Computed values

r2SCAN+U shifted to the HSE06 gap run on V9Sb7O32 in P-1, #2 finished: principal index of refraction at λ = 589 nm with vibration direction 36° from c = 1.09, 589 nm refractive index along an indicatrix axis inclined at 37° to a = 2.04, refractive index at 589 nm nearly normal to the ac plane = 2.49
r2SCAN+rVV10 shifted to the HSE06 gap run on GdYCBr2 in P3m1, #156 finished: refractive index for 589 nm light polarised normal to the c axis = 2.49, n_c(589 nm) = 2.66
r2SCAN shifted to the HSE06 gap run on ZnNbO3F in C2/m, #12 finished: refractive index n at 589 nm for polarisation normal to (100) = 1.88, refractive index n along [010] at λ = 589 nm = 1.88, n_c(589 nm) = 2.03
r2SCAN shifted to the HSE06 gap run on K2Ac2Zr3O10 in I4/mmm finished: refractive index for 589 nm light polarised normal to the c axis = 1.95, n_c(589 nm) = 1.99
r2SCAN+rVV10 shifted to the HSE06 gap run on RuSiON5H12F7 in Pc, #7 finished: 589 nm refractive index along an indicatrix axis inclined at 41° to a = 1.54, refractive index n along [010] at λ = 589 nm = 1.55, principal index of refraction at λ = 589 nm with vibration direction 20° from c = 1.92
r2SCAN shifted to the HSE06 gap run on Li2PbUSe4 in P2/m finished: principal refractive index at 589 nm (axis close to the bc-plane normal) = 2.68, principal index of refraction at λ = 589 nm with vibration direction 5° from c = 3.00, refractive index n along [010] at λ = 589 nm = 3.13
r2SCAN shifted to the HSE06 gap run on Bi7Ta3O18 in P1 finished: principal index of refraction at λ = 589 nm with vibration direction 23° from c = 2.37, refractive index n at 7° from [010] (λ = 589 nm) = 2.41, 589 nm refractive index along an indicatrix axis inclined at 27° to a = 2.43
r2SCAN+rVV10 shifted to the HSE06 gap run on Ba4AsNI2 in P2/m, #10 finished: refractive index n along [010] at λ = 589 nm = 2.65, principal index of refraction at λ = 589 nm with vibration direction 9° from c = 2.69, principal refractive index at 589 nm (axis close to the bc-plane normal) = 2.73
r2SCAN+U shifted to the HSE06 gap run on bismuth nickel tin oxide BiNi2SnO6 in R3, #146 finished: refractive index for 589 nm light polarised normal to the c axis = 2.83, n_c(589 nm) = 2.11
r2SCAN shifted to the HSE06 gap run on aluminum antimonate in Pnc2, #30 finished: refractive index n_a at 589 nm = 1.93, refractive index n along [010] at λ = 589 nm = 1.88, n_c(589 nm) = 1.89
r2SCAN shifted to the HSE06 gap run on CaTi(SO4)3 in R3c, #161 finished: refractive index for 589 nm light polarised normal to the c axis = 1.73, n_c(589 nm) = 1.74
r2SCAN+rVV10 shifted to the HSE06 gap run on mercury neptunium oxide Hg2NpO4 in P-1, #2 finished: refractive index n at 27° from [010] (λ = 589 nm) = 2.50, principal index of refraction at λ = 589 nm with vibration direction 43° from c = 3.08, 589 nm refractive index along an indicatrix axis inclined at 33° to a = 3.25
r2SCAN+rVV10 shifted to the HSE06 gap run on TaSe4Cl6 in P-1 finished: 589 nm refractive index along an indicatrix axis inclined at 28° to a = 1.96, refractive index n at 26° from [010] (λ = 589 nm) = 2.57, principal index of refraction at λ = 589 nm with vibration direction 47° from c = 2.62
r2SCAN+U shifted to the HSE06 gap run on thallium chromium oxide TlCr3O8 in P-3, #147 finished: refractive index for 589 nm light polarised normal to the c axis = 2.38, n_c(589 nm) = 2.32
r2SCAN+U shifted to the HSE06 gap run on sodium thallium manganese fluoride Na2TlMnF8 in C2/m, #12 finished: 589 nm refractive index along an indicatrix axis inclined at 15° to a = 1.45, principal index of refraction at λ = 589 nm with vibration direction 17° from c = 1.53, refractive index n along [010] at λ = 589 nm = 1.58
r2SCAN+U shifted to the HSE06 gap run on Fe2Mo2O7(SeO3)2·H2O in C2/c, #15 finished: refractive index (589 nm, nearly ⊥ ab plane) = 2.05, refractive index n along [010] at λ = 589 nm = 2.21, 589 nm refractive index along an indicatrix axis inclined at 9° to a = 2.22
r2SCAN+U shifted to the HSE06 gap run on Ca2LaFe2GaO8 in Pm, #6 finished: principal refractive index at 589 nm (axis close to the bc-plane normal) = 2.07, principal index of refraction at λ = 589 nm with vibration direction 7° from c = 2.08, refractive index n along [010] at λ = 589 nm = 2.12
r2SCAN+U+rVV10 shifted to the HSE06 gap run on TlMoH2Br8 in P-1, #2 finished: 589 nm refractive index along an indicatrix axis inclined at 36° to a = 1.48, refractive index n at 43° from [010] (λ = 589 nm) = 2.35, principal index of refraction at λ = 589 nm with vibration direction 54° from c = 3.17
r2SCAN shifted to the HSE06 gap run on Y2Ga3Al3(BO3)8 in P1, #1 finished: principal index of refraction at λ = 589 nm with vibration direction 31° from c = 1.71, refractive index n at 25° from [010] (λ = 589 nm) = 1.78, 589 nm refractive index along an indicatrix axis inclined at 43° to a = 1.78
r2SCAN+U shifted to the HSE06 gap run on MgFeRhO4 in P4122 finished: refractive index for 589 nm light polarised normal to the c axis = 2.50, n_c(589 nm) = 2.52
r2SCAN+rVV10 shifted to the HSE06 gap run on C7H8FNO2S in P21/c finished: principal index of refraction at λ = 589 nm with vibration direction 39° from c = 1.63, refractive index n along [010] at λ = 589 nm = 1.71, 589 nm refractive index along an indicatrix axis inclined at 49° to a = 1.85
r2SCAN shifted to the HSE06 gap run on sodium lithium cadmium fluoride NaLiCdF4 in Imma, #74 finished: refractive index n_a at 589 nm = 1.43, refractive index n along [010] at λ = 589 nm = 1.44, n_c(589 nm) = 1.44
r2SCAN+rVV10 shifted to the HSE06 gap run on BaLaAlTe4 in P21/m finished: principal index of refraction at λ = 589 nm with vibration direction 38° from c = 2.99, 589 nm refractive index along an indicatrix axis inclined at 20° to a = 3.07, refractive index n along [010] at λ = 589 nm = 3.13
r2SCAN shifted to the HSE06 gap + SOC run on rubidium bismuth protactinium oxide Rb3BiPa2O9 in P-3m1, #164 finished: refractive index for 589 nm light polarised normal to the c axis = 2.20, n_c(589 nm) = 2.19
r2SCAN+rVV10 shifted to the HSE06 gap run on cesium sodium thallium arsenide CsNaTlAs in Imm2, #44 finished: refractive index n_a at 589 nm = 3.48, refractive index n along [010] at λ = 589 nm = 2.75, n_c(589 nm) = 2.46
r2SCAN+U+rVV10 shifted to the HSE06 gap run on potassium yttrium vanadium bromide KYVBr6 in P-31c, #163 finished: refractive index for 589 nm light polarised normal to the c axis = 1.83, n_c(589 nm) = 1.80
r2SCAN+rVV10 shifted to the HSE06 gap run on RuC4O4I2 in C2/c finished: 589 nm refractive index along an indicatrix axis inclined at 36° to a = 1.93, refractive index n along [010] at λ = 589 nm = 2.06, principal index of refraction at λ = 589 nm with vibration direction 33° from c = 2.19
r2SCAN+rVV10 shifted to the HSE06 gap run on thallium manganese plutonium selenide TlMnPuSe3 in Cmcm, #63 finished: refractive index n_a at 589 nm = 2.74, refractive index n along [010] at λ = 589 nm = 2.55, n_c(589 nm) = 2.74
r2SCAN+rVV10 shifted to the HSE06 gap run on C7H6O4S in P21/c, #14 finished: principal index of refraction at λ = 589 nm with vibration direction 24° from c = 1.54, refractive index n along [010] at λ = 589 nm = 1.96, 589 nm refractive index along an indicatrix axis inclined at 31° to a = 2.09
r2SCAN+U shifted to the HSE06 gap run on KMg2FeAlSi3O12 in P1, #1 finished: principal index of refraction at λ = 589 nm with vibration direction 36° from c = 1.67, refractive index n at 33° from [010] (λ = 589 nm) = 1.71, 589 nm refractive index along an indicatrix axis inclined at 25° to a = 1.98
r2SCAN shifted to the HSE06 gap run on BaAl2O(BO3)2 in R32, #155 finished: refractive index for 589 nm light polarised normal to the c axis = 1.57, n_c(589 nm) = 1.52
r2SCAN+rVV10 shifted to the HSE06 gap run on SbSiTe3 in R-3 finished: refractive index for 589 nm light polarised normal to the c axis = 4.59, n_c(589 nm) = 4.79